crystal; space group; functional; bulk modulus [GPa]
LuAlWO6; P312; DFT (PBEsol); 172
In4TlCl2Br3; C2/m; DFT (PBEsol); 21
WZn2MgP4; I-42m; DFT (PBEsol); 73
Ca3Al; P-6m2; MACE-MPA-0 (machine-learned potential); 21
Rh3Y2Si; R-3m; PET-OMat-S (machine-learned potential); 137
TiSrLi2O4; I-42m; DFT (PBEsol); 85
Ga5ScN6; Cm; PET-OMAD-S (machine-learned potential); 171
Ag2PdPt5; Amm2; DFT (r2SCAN); 204
K3F2Br; Immm; DFT (PBEsol); 22
GaAuLaCa; F-43m; vdW-DF-C09; 63
RhYF6; R-3; SevenNet-0 (machine-learned potential); 23
CuSbS4; C2/c; rVV10; 21
GaZn2AuLa; I-4m2; DFT (PBEsol); 89
Re3TaS4Se4; P3m1; rVV10; 48
CdHgZn3Te5; Imm2; Stillinger-Weber (force field); 48
FeCu2Br4; I-42m; MACE-MPA-0 (machine-learned potential); 17